r2SCAN run on Ta2CoB2 [Immm] finished: reflectance (450 nm) = 48 %, reflectance (550 nm) = 48 %, reflectance (633 nm) = 51 %, reflectance (650 nm) = 52 %